DFT results

| Formula | Symmetry | Functional | Result |
|---|---|---|---|
| tetragonal Ru3 Y1 Zr2 | P4/mmm, #123 | r²SCAN | ratio of absorption cross-section to particle volume for a small sphere suspended in water at wavelengths of 400 to 700 nm 12 μm²/μm³; ratio of absorption cross-section to particle volume for a small sphere suspended in water at wavelengths of 700 to 1350 nm 5.1 μm²/μm³ |
| Co(AsF6)2 | P-1 | r²SCAN+U+rVV10 shifted to the HSE06 gap | direct absorption edge (α = 1 μm⁻¹) 6.03 eV; computed absorption onset relative to the band gap 0.79 eV; direct absorption edge (α = 10 μm⁻¹) 7.51 eV; α_dir(589 nm) 0.00 per μm; theoretical maximum power conversion efficiency of a 0.5 μm thick solar cell from direct absorption 0.0 % |
| tetragonal Ga5 Ti4 Zn1 | P4/m, #83 | r²SCAN | Ga 4p orbital occupancy per atom 2.3; occupied Ga 4p band center relative to the Fermi level -3.45 eV |
| trigonal F6 Li1 Tl1 Zr1 | P-31c, #163 | r²SCAN | Vzz at the Zr nucleus 1.92 ×10²¹ V/m²; electric field gradient asymmetry η at the zirconium nucleus 0.00; unsigned quadrupole coupling constant (QCC) of Zr 8.16 MHz; highest ν_NQR(Zr) 2.45 MHz; Vzz at the F nucleus 2.11 ×10²¹ V/m²; electric field gradient asymmetry η at the fluorine nucleus 0.35 |
| orthorhombic Ag6 La1 Zn6 | Immm, #71 | r²SCAN | optical dielectric constant (real part, 633 nm) -15; imaginary part of the dielectric constant at a wavelength of 633 nm 15 |
| Ta6CoGa2 | P-62m | r²SCAN | optical reflectivity R at 450 nm 52 %; optical reflectivity R at 550 nm 54 %; optical reflectivity R at 633 nm 55 %; optical reflectivity R at 650 nm 56 % |
| Ag3SbF12 | P-1 | HSE06 | computed band gap 1.58 eV |
| monoclinic Br6 Pa1 Tl2 | P21/c, #14 | r²SCAN+rVV10 | energy separation between the spin-up and spin-down valence band maxima 2.01 eV; opposite-spin conduction band edge above the CBM 0.43 eV |
| tetragonal As2 Mg1 Ni4 | P42/mnm, #136 | r²SCAN | computed band gap 0.00 eV |
| monoclinic Ca1 Mn3 O14 P4 | P21/c, #14 | HSE06 | largest unsigned sphere-projected magnetic moment among manganese sites 4.28 μ_B |
| tetragonal Br5 Cs2 I1 Tc1 | I4mm, #107 | r²SCAN+rVV10 shifted to the HSE06 gap | computed absorption onset relative to the band gap 0.18 eV; direct absorption edge (α = 10 μm⁻¹) 2.74 eV; α_dir(589 nm) 0.00 per μm; theoretical maximum power conversion efficiency of a 0.5 μm thick solar cell from direct absorption 10.7 % |
| orthorhombic Cu1 Ta3 | Cmmm, #65 | r²SCAN | hyperbolic spectral bandwidth Δ(ħω) 0.00 eV; average interband contribution to Im(ε) in the 800–2500 nm range 56 |
| orthorhombic Ag2 As1 Rb4 Sb1 | Amm2, #38 | r²SCAN+rVV10 | avg. Bader charge (Rb) 0.72 e; avg. Bader charge (Ag) -0.30 e; avg. Bader charge (Sb) -1.10 e; avg. Bader charge (As) -1.19 e |
| tetragonal Br5 Nb1 Rb2 S1 | I4mm, #107 | r²SCAN+rVV10 | Rb 4p orbital occupancy per atom 6.0; DOS-weighted average of E − E_VBM over occupied Rb 4p states -9.68 eV; Nb 4d orbital occupancy per atom 3.7; S 3p orbital occupancy per atom 4.4; DOS-weighted average of E − E_VBM over occupied S 3p states -1.70 eV; Br 4p orbital occupancy per atom 5.4 |
| orthorhombic Cu2 O3 | Cmmm, #65 | r²SCAN | Cu 3d orbital occupancy per atom 9.0; occupied Cu 3d band center relative to the Fermi level -3.52 eV; O 2p orbital occupancy per atom 4.9; occupied O 2p band center relative to the Fermi level -3.76 eV |
| Sc4Mg3Co2 | P2/m | r²SCAN | Vzz at the Co nucleus 3.01 ×10²¹ V/m²; electric field gradient asymmetry η at the cobalt nucleus 0.97; unsigned quadrupole coupling constant (QCC) of Co 30.6 MHz; highest ν_NQR(Co) 5.89 MHz |
| orthorhombic Cl1 Pa2 Se4 | Ima2, #46 | r²SCAN+rVV10 | Fermi-level DOS including spin-orbit effects 0.48 per eV per atom |
| LaSnGe | Cmcm | r²SCAN | Vzz at the La nucleus -2.08 ×10²¹ V/m²; electric field gradient asymmetry η at the lanthanum nucleus 0.07; unsigned quadrupole coupling constant (QCC) of La 10.4 MHz; highest ν_NQR(La) 2.22 MHz; Vzz at the Sn nucleus -9.78 ×10²¹ V/m²; electric field gradient asymmetry η at the tin nucleus 0.10 |
| CsUH2Br8 | P-1 | r²SCAN+rVV10 | Cs 5p orbital occupancy per atom 6.0; DOS-weighted average of E − E_VBM over occupied Cs 5p states -6.91 eV; U 6d orbital occupancy per atom 2.5; U 5f orbital occupancy per atom 2.8; DOS-weighted average of E − E_VBM over occupied U 5f states -0.87 eV; H 1s orbital occupancy per atom 0.5 |
| monoclinic Se2 Te1 Zn3 | Cc, #9 | r²SCAN+rVV10 | electron DOS effective mass 0.12 m0; effective density of states in the conduction band at room temperature 1.1e+18 per cm³; spacing of the two lowest CBs 0.80 eV; hole effective mass mp* 0.58 m0; density-of-states mass md* for holes 0.98 m0; effective density of states in the valence band at room temperature 2.4e+19 per cm³ |
| monoclinic O9 P3 Y1 | Cc, #9 | r²SCAN shifted to the HSE06 gap | refractive index n along [010] at λ = 589 nm 1.55; refractive index at 589 nm nearly normal to the ab plane 1.56; refractive index at 589 nm for light polarized at 5° to a 1.57 |
| monoclinic Ac2 Cs3 Nd1 Te6 | C2/m, #12 | r²SCAN+rVV10 shifted to the HSE06 gap | n∞ 2.36; ε∞ 5.57; n at 589 nm 2.60; Δn (long-wavelength limit) 0.098; birefringence (λ = 589 nm) 0.169; direct absorption edge (α = 1 μm⁻¹) 2.75 eV |
| cubic Al1 Ga1 Ir1 Ru1 | F-43m, #216 | r²SCAN | Ru-4d N(EF) per eV per Ru atom 0.47; Ir-5d N(EF) per eV per Ir atom 0.23; Ga-4s N(EF) per eV per Ga atom 0.007; Ga-4p N(EF) per eV per Ga atom 0.11; Al-3p N(EF) per eV per Al atom 0.10 |
| Nb5Ga2Sn | Fmmm | r²SCAN | average interband contribution to Im(ε) in the 800–2500 nm range 38 |
| CsMnPaSe4 | P21/m | r²SCAN+rVV10 | magnetic moment 0.00 μ_B/atom |
| tetragonal Ni(VO)2(PO4)2·4H2O | I4/m, #87 | r²SCAN+U shifted to the HSE06 gap | direct absorption edge (α = 1 μm⁻¹) 4.18 eV; computed absorption onset relative to the band gap 0.29 eV; direct absorption edge (α = 10 μm⁻¹) 6.58 eV; α_dir(589 nm) 0.00 per μm; theoretical maximum power conversion efficiency of a 0.5 μm thick solar cell from direct absorption 0.0 % |
| trigonal Ga6 Ru1 Sr2 | P-3m1, #164 | r²SCAN | unsigned quadrupole coupling constant (QCC) of Ru 6.93 MHz; highest ν_NQR(Ru) 2.08 MHz; Vzz at the Ga nucleus -8.91 ×10²¹ V/m²; electric field gradient asymmetry η at the gallium nucleus 0.12; unsigned quadrupole coupling constant (QCC) of Ga 36.8 MHz; highest ν_NQR(Ga) 18.5 MHz |
| tetragonal Ce1 Cs1 F6 | P42/m, #84 | r²SCAN | magnetization 0.070 T |
| monoclinic Ge2 La6 Sb1 Te3 | C2/m, #12 | r²SCAN+rVV10 | unsigned quadrupole coupling constant (QCC) of Sb 30.0 MHz; highest ν_NQR(Sb) 8.87 MHz |
| tetragonal Cu1 Ni1 O6 Te1 | P42nm, #102 | r²SCAN+U | electron DOS effective mass 1.4 m0; effective density of states in the conduction band at room temperature 3.9e+19 per cm³; CB1–CB2 separation within the CBM spin channel 0.22 eV; hole effective mass mp* 3.0 m0; density-of-states mass md* for holes 14 m0; effective density of states in the valence band at room temperature 1.3e+21 per cm³ |
| Hf3NiIr2Zn2Al | Amm2 | r²SCAN | g(EF) 0.53 per eV per atom |
| tetragonal Ga2 In1 Sn2 | P4/mbm, #127 | r²SCAN | avg. Bader vol. (In) 26.8 Å3; avg. Bader vol. (Ga) 20.3 Å3; avg. Bader vol. (Sn) 25.9 Å3 |